Computed values

Na₃InI₂Cl₄ (space group No. 2); r2SCAN+D3(BJ)-ATM; energy of mixing from Na3InCl6 and Na3InI6 in the R-3 structure 20.46 meV/atom